First-principles data

Crystal	Space group	Case	Functional	Cleavage energy [J/m²]
In₄S₃Se₃	Pm, no. 6	2D form, 2L	PET-OMat-S+D3(BJ) (machine-learned potential)	0.39